Calculated properties

Task: estimate the rev-vdW-DF2 result for the reaction Ni(iPr-dad)2(g) + SiCl4(g) + 2 H2(g) → NiSi(s) + 2 CH3C(CH2)NH2(g) + 2 CH2CNH(g) + 3 C2H4(g) + 4 HCl(g) (iPr-dad: 1,4-diisopropyl-1,4-diazabutadiene) (remark: this method missed its lab check, putting depositions too far uphill).
Answer: electronic energy change of the reaction, ΔE 8.35 eV, ΔG at 200 °C with each gas at 1 bar 1.81 eV, ΔG at 300 °C with each gas at 1 bar 0.56 eV and ΔG at 400 °C with each gas at 1 bar -0.68 eV

Task: estimate the rev-vdW-DF2 result for the reaction Rh(C2H4)2(acac)(g) + 43/4 O2(g) → Rh(s) + 7 CO2(g) + 2 CO(g) + 15/2 H2O(g) (acac: acetylacetonate) (remark: this method missed its lab check, putting depositions too far uphill).
Answer: electronic energy change of the reaction, ΔE -42.85 eV, ΔG at 200 °C with each gas at 1 bar -45.86 eV, ΔG at 300 °C with each gas at 1 bar -46.51 eV and ΔG at 400 °C with each gas at 1 bar -47.15 eV

Q: What does rev-vdW-DF2 give for the reaction 2 Rh(Me-amd)(CO)2(g) + 9 AlH3(N(CH3)3)(g) → Rh2Al9(s) + 2 CH3NC(CH3)NCH2(g) + 9 N(CH3)3(g) + 4 CO(g) + 29/2 H2(g) (Me-amd: N,N'-dimethylacetamidinate) (remark: this method missed its lab check, putting depositions too far uphill)?
A: The electronic energy change of the reaction, ΔE is -0.36 eV, the ΔG at 200 °C with each gas at 1 bar is -12.27 eV, the ΔG at 300 °C with each gas at 1 bar is -14.52 eV and the ΔG at 400 °C with each gas at 1 bar is -16.78 eV.

Q: What does RPBE//rev-vdW-DF2 give for the reaction Co(EtCp)2(g) + 3 AlH(CH3)2(g) → CoAl(s) + 2 Al(CH3)3(g) + 7/2 CH2CHCCH(g) + 7/2 H2(g) (remark: this method missed its lab check, putting depositions too far uphill)?
A: The electronic energy change of the reaction, ΔE is 6.01 eV, the ΔG at 200 °C with each gas at 1 bar is 1.65 eV, the ΔG at 300 °C with each gas at 1 bar is 0.88 eV and the ΔG at 400 °C with each gas at 1 bar is 0.10 eV.

Task: estimate the RPBE//rev-vdW-DF2 result for the reaction Ni(Me-amd)2(g) + 2 AlH(CH3)2(g) → Ni(s) + 2 Al(Me-amd)(CH3)2(g) + H2(g) (Me-amd: N,N'-dimethylacetamidinate) (remark: this method missed its lab check, putting depositions too far uphill).
Answer: electronic energy change of the reaction, ΔE -4.45 eV, ΔG at 200 °C with each gas at 1 bar -4.14 eV, ΔG at 300 °C with each gas at 1 bar -4.10 eV and ΔG at 400 °C with each gas at 1 bar -4.06 eV

Q: What does rev-vdW-DF2 give for the reaction Ir(EtCp)(chd)(g) + 13 (CH3)2NNH2(g) → Ir(s) + 13 CH3NCH2(g) + 13 HCN(g) + 43/2 H2(g) (chd: 1,3-cyclohexadiene) (remark: this method missed its lab check, putting depositions too far uphill)?
A: The electronic energy change of the reaction, ΔE is 23.84 eV, the ΔG at 200 °C with each gas at 1 bar is -5.89 eV, the ΔG at 300 °C with each gas at 1 bar is -10.77 eV and the ΔG at 400 °C with each gas at 1 bar is -15.72 eV.

Q: What does r²SCAN+rVV10//rev-vdW-DF2 give for the reaction Mo(CH2CHCH2)Cp(CO)2(g) + 9 O2(g) → Mo(s) + 10 CO2(g) + 5 H2(g) (remark: this method missed its lab check, putting depositions too far uphill)?
A: The electronic energy change of the reaction, ΔE is -35.57 eV, the ΔG at 200 °C with each gas at 1 bar is -38.73 eV, the ΔG at 300 °C with each gas at 1 bar is -39.26 eV and the ΔG at 400 °C with each gas at 1 bar is -39.80 eV.

Task: estimate the r²SCAN+rVV10//rev-vdW-DF2 result for the reaction Ti(C6H6)2(g) + 2 SiH3CH3(g) → TiSi2(s) + 7/3 C6H6(g) + 5 H2(g) (remark: this method missed its lab check, putting depositions too far uphill).
Answer: electronic energy change of the reaction, ΔE 0.10 eV, ΔG at 200 °C with each gas at 1 bar -2.50 eV, ΔG at 300 °C with each gas at 1 bar -2.96 eV and ΔG at 400 °C with each gas at 1 bar -3.42 eV

Q: What does rev-vdW-DF2 give for the reaction Ta((CH3)3CN)(N(CH3)2)3(g) + 6 Al(C2H5)3(g) → Al3Ta(s) + 3 Al(N(CH3)2)(C2H5)2(g) + (CH3)3CNH2(g) + 12 C2H4(g) + 5 H2(g) (remark: this method missed its lab check, putting depositions too far uphill)?
A: The electronic energy change of the reaction, ΔE is 8.79 eV, the ΔG at 200 °C with each gas at 1 bar is -1.18 eV, the ΔG at 300 °C with each gas at 1 bar is -2.96 eV and the ΔG at 400 °C with each gas at 1 bar is -4.72 eV.

Q: What does r²SCAN+rVV10//rev-vdW-DF2 give for the reaction Ni(PF3)4(g) + Al(CH3)3(g) + 3/2 H2(g) → NiAl(s) + 4 PF3(g) + 3 CH4(g) (remark: this method missed its lab check, putting depositions too far uphill)?
A: The electronic energy change of the reaction, ΔE is -0.87 eV, the ΔG at 200 °C with each gas at 1 bar is -3.12 eV, the ΔG at 300 °C with each gas at 1 bar is -3.59 eV and the ΔG at 400 °C with each gas at 1 bar is -4.03 eV.

Q: What does rev-vdW-DF2 give for the reaction Ru(C6H6)(tmm)(g) + 10 HCOOH(g) → Ru(s) + 20 CO(g) + 16 H2(g) (tmm: trimethylenemethane) (remark: this method missed its lab check, putting depositions too far uphill)?
A: The electronic energy change of the reaction, ΔE is 23.10 eV, the ΔG at 200 °C with each gas at 1 bar is 2.32 eV, the ΔG at 300 °C with each gas at 1 bar is -1.14 eV and the ΔG at 400 °C with each gas at 1 bar is -4.63 eV.

Task: estimate the r²SCAN+rVV10//rev-vdW-DF2 result for the reaction Ir(acac)3(g) + AlH3(N(CH3)3)(g) → IrAl(s) + 6 C2H4(g) + 3 HCHO(g) + HCN(g) + 2 CO(g) + H2O(g) (acac: acetylacetonate) (remark: this method missed its lab check, putting depositions too far uphill).
Answer: electronic energy change of the reaction, ΔE 8.97 eV, ΔG at 200 °C with each gas at 1 bar -0.34 eV, ΔG at 300 °C with each gas at 1 bar -2.10 eV and ΔG at 400 °C with each gas at 1 bar -3.85 eV

Q: What does optB88-vdW//rev-vdW-DF2 give for the reaction Sc(MeCp)3(g) + 3/2 [AlCl3]2(g) + 3 H2(g) → Al3Sc(s) + 3 cyclo[C(CH2)CHCHCHCH](g) + 9 HCl(g) (remark: this method missed its lab check, putting depositions too far uphill)?
A: The electronic energy change of the reaction, ΔE is 17.16 eV, the ΔG at 200 °C with each gas at 1 bar is 12.07 eV, the ΔG at 300 °C with each gas at 1 bar is 11.12 eV and the ΔG at 400 °C with each gas at 1 bar is 10.18 eV.

Q: What does RPBE//rev-vdW-DF2 give for the reaction Ta(CH3O)5(g) + 2/3 Si3H8(g) → TaSi2(s) + 5 CO(g) + 61/6 H2(g) (remark: this method missed its lab check, putting depositions too far uphill)?
A: The electronic energy change of the reaction, ΔE is 8.85 eV, the ΔG at 200 °C with each gas at 1 bar is -1.12 eV, the ΔG at 300 °C with each gas at 1 bar is -2.79 eV and the ΔG at 400 °C with each gas at 1 bar is -4.47 eV.

Q: What does RPBE//rev-vdW-DF2 give for the reaction Pt(CH2CHCH2)2(g) + 1/2 Si2H6(g) → PtSi(s) + 2 CH3CHCH2(g) + 1/2 H2(g) (remark: this method missed its lab check, putting depositions too far uphill)?
A: The electronic energy change of the reaction, ΔE is -3.06 eV, the ΔG at 200 °C with each gas at 1 bar is -3.70 eV, the ΔG at 300 °C with each gas at 1 bar is -3.85 eV and the ΔG at 400 °C with each gas at 1 bar is -4.00 eV.

Q: What does rev-vdW-DF2 give for the reaction 2 Ni(iPr-dad)2(g) + 2 SiHCl3(g) → Ni2Si(s) + 2 iPr-dad(g) + SiCl4(g) + 2 CH3CHCH2(g) + 2 CH2CCH2(g) + 4 HCN(g) + 4 H2(g) + 2 HCl(g) (iPr-dad: 1,4-diisopropyl-1,4-diazabutadiene) (remark: this method missed its lab check, putting depositions too far uphill)?
A: The electronic energy change of the reaction, ΔE is 12.86 eV, the ΔG at 200 °C with each gas at 1 bar is 1.20 eV, the ΔG at 300 °C with each gas at 1 bar is -0.88 eV and the ΔG at 400 °C with each gas at 1 bar is -2.96 eV.

Task: estimate the rev-vdW-DF2 result for the reaction RhF6(g) + 5 SiH2I2(g) → RhSi(s) + 3/2 SiF4(g) + 5/2 SiI4(g) + 5 H2(g) (remark: this method missed its lab check, putting depositions too far uphill).
Answer: electronic energy change of the reaction, ΔE -16.80 eV, ΔG at 200 °C with each gas at 1 bar -17.97 eV, ΔG at 300 °C with each gas at 1 bar -18.18 eV and ΔG at 400 °C with each gas at 1 bar -18.41 eV

Task: estimate the optB88-vdW//rev-vdW-DF2 result for the reaction 3 Rh(Me-amd)(CO)2(g) + 8 SiH3Cl(g) → Rh3Si4(s) + 3 CH3NCCH2(g) + 4 SiCl2(g) + 3 HCN(g) + 6 CO(g) + 33/2 H2(g) (Me-amd: N,N'-dimethylacetamidinate) (remark: this method missed its lab check, putting depositions too far uphill).
Answer: electronic energy change of the reaction, ΔE 13.87 eV, ΔG at 200 °C with each gas at 1 bar -1.85 eV, ΔG at 300 °C with each gas at 1 bar -4.64 eV and ΔG at 400 °C with each gas at 1 bar -7.45 eV

Task: estimate the optB88-vdW//rev-vdW-DF2 result for the reaction WCl5(g) + 13/2 SiHCl3(g) → WSi2(s) + 9/2 SiCl4(g) + 13/2 HCl(g) (remark: this method missed its lab check, putting depositions too far uphill).
Answer: electronic energy change of the reaction, ΔE 1.71 eV, ΔG at 200 °C with each gas at 1 bar -0.01 eV, ΔG at 300 °C with each gas at 1 bar -0.35 eV and ΔG at 400 °C with each gas at 1 bar -0.68 eV

Task: estimate the rev-vdW-DF2 result for the reaction RhCp(CO)2(g) + 2 AlH3(N(CH3)3)(g) → RhAl(s) + AlCp(g) + 2 N(CH3)3(g) + 2 CO(g) + 3 H2(g) (remark: this method missed its lab check, putting depositions too far uphill).
Answer: electronic energy change of the reaction, ΔE -0.03 eV, ΔG at 200 °C with each gas at 1 bar -3.29 eV, ΔG at 300 °C with each gas at 1 bar -3.91 eV and ΔG at 400 °C with each gas at 1 bar -4.53 eV

Q: What does rev-vdW-DF2 give for the reaction 4 IrAl(s) + [Al(N(CH3)2)3]2(g) → 6 AlN(s) + 4 Ir(s) + 3 C(s) + 9 CH4(g) (remark: this method missed its lab check, putting depositions too far uphill)?
A: The electronic energy change of the reaction, ΔE is -11.27 eV, the ΔG at 200 °C with each gas at 1 bar is -16.69 eV, the ΔG at 300 °C with each gas at 1 bar is -17.65 eV and the ΔG at 400 °C with each gas at 1 bar is -18.59 eV.

Task: estimate the optB88-vdW//rev-vdW-DF2 result for the reaction 1/2 [IrCl3]2(g) + 1/2 Si2H6(g) → IrSi(s) + 3 HCl(g) (remark: this method missed its lab check, putting depositions too far uphill).
Answer: electronic energy change of the reaction, ΔE -3.15 eV, ΔG at 200 °C with each gas at 1 bar -4.35 eV, ΔG at 300 °C with each gas at 1 bar -4.59 eV and ΔG at 400 °C with each gas at 1 bar -4.83 eV

Q: What does RPBE//rev-vdW-DF2 give for the reaction Ru(Me-amd)2(CO)2(g) + SiH3N(CH3)2(g) → RuSi(s) + 2 CH3NCCH2(g) + CH3NCH2(g) + 2 HCN(g) + 2 CO(g) + 5 H2(g) (Me-amd: N,N'-dimethylacetamidinate) (remark: this method missed its lab check, putting depositions too far uphill)?
A: The electronic energy change of the reaction, ΔE is 7.31 eV, the ΔG at 200 °C with each gas at 1 bar is -0.70 eV, the ΔG at 300 °C with each gas at 1 bar is -2.09 eV and the ΔG at 400 °C with each gas at 1 bar is -3.49 eV.

Task: estimate the RPBE//rev-vdW-DF2 result for the reaction 3 IrF6(g) + 35/4 SiH4(g) → Ir3Si5(s) + 15/4 SiF4(g) + 16 H2(g) + 3 HF(g) (remark: this method missed its lab check, putting depositions too far uphill).
Answer: electronic energy change of the reaction, ΔE -40.08 eV, ΔG at 200 °C with each gas at 1 bar -45.85 eV, ΔG at 300 °C with each gas at 1 bar -46.99 eV and ΔG at 400 °C with each gas at 1 bar -48.17 eV

Task: estimate the optB88-vdW//rev-vdW-DF2 result for the reaction [RhCl(CO)2]2(g) → 2 Rh(s) + 2 C(s) + 2 CO2(g) + Cl2(g) (remark: this method missed its lab check, putting depositions too far uphill).
Answer: electronic energy change of the reaction, ΔE 0.07 eV, ΔG at 200 °C with each gas at 1 bar -0.81 eV, ΔG at 300 °C with each gas at 1 bar -0.98 eV and ΔG at 400 °C with each gas at 1 bar -1.15 eV

Task: estimate the optB88-vdW//rev-vdW-DF2 result for the reaction 5/4 Mo3Si(s) + MoF5(g) → 19/4 Mo(s) + 5/4 SiF4(g) (remark: this method missed its lab check, putting depositions too far uphill).
Answer: electronic energy change of the reaction, ΔE -4.18 eV, ΔG at 200 °C with each gas at 1 bar -4.08 eV, ΔG at 300 °C with each gas at 1 bar -4.06 eV and ΔG at 400 °C with each gas at 1 bar -4.05 eV

Q: What does optB88-vdW//rev-vdW-DF2 give for the reaction 13/3 [Al(CH3)2Cl]2(g) + TiI4(g) → Al3Ti(s) + 13/3 Al(CH3)Cl2(g) + 4/3 AlI3(g) + 13 CH3(g) (remark: this method missed its lab check, putting depositions too far uphill)?
A: The electronic energy change of the reaction, ΔE is 29.21 eV, the ΔG at 200 °C with each gas at 1 bar is 18.40 eV, the ΔG at 300 °C with each gas at 1 bar is 16.45 eV and the ΔG at 400 °C with each gas at 1 bar is 14.53 eV.

Task: estimate the rev-vdW-DF2 result for the reaction NiCp2(g) + 2/3 Si3H8(g) → NiSi2(s) + 2 CpH(g) + 5/3 H2(g) (remark: this method missed its lab check, putting depositions too far uphill).
Answer: electronic energy change of the reaction, ΔE -2.46 eV, ΔG at 200 °C with each gas at 1 bar -3.41 eV, ΔG at 300 °C with each gas at 1 bar -3.61 eV and ΔG at 400 °C with each gas at 1 bar -3.81 eV

Q: What does r²SCAN+rVV10//rev-vdW-DF2 give for the reaction TiCpCl3(g) + 3 Al(CH3)3(g) + 9/2 H2(g) → TiAl(s) + AlCp(g) + AlCl3(g) + 9 CH4(g) (remark: this method missed its lab check, putting depositions too far uphill)?
A: The electronic energy change of the reaction, ΔE is -4.40 eV, the ΔG at 200 °C with each gas at 1 bar is -4.46 eV, the ΔG at 300 °C with each gas at 1 bar is -4.61 eV and the ΔG at 400 °C with each gas at 1 bar is -4.73 eV.

Q: What does r²SCAN+rVV10//rev-vdW-DF2 give for the reaction Mo(N(CH3)2)4(g) + 8 SiHCl3(g) → MoSi2(s) + 6 SiCl4(g) + 4 CH3NCH2(g) + 6 H2(g) (remark: this method missed its lab check, putting depositions too far uphill)?
A: The electronic energy change of the reaction, ΔE is 2.24 eV, the ΔG at 200 °C with each gas at 1 bar is -2.47 eV, the ΔG at 300 °C with each gas at 1 bar is -3.27 eV and the ΔG at 400 °C with each gas at 1 bar is -4.09 eV.

Q: What does rev-vdW-DF2 give for the reaction 2 Ru(chd)(CO)3(g) + Si3H8(g) → Ru2Si3(s) + 2 C6H6(g) + 6 CO(g) + 6 H2(g) (chd: 1,3-cyclohexadiene) (remark: this method missed its lab check, putting depositions too far uphill)?
A: The electronic energy change of the reaction, ΔE is 1.45 eV, the ΔG at 200 °C with each gas at 1 bar is -6.07 eV, the ΔG at 300 °C with each gas at 1 bar is -7.43 eV and the ΔG at 400 °C with each gas at 1 bar is -8.79 eV.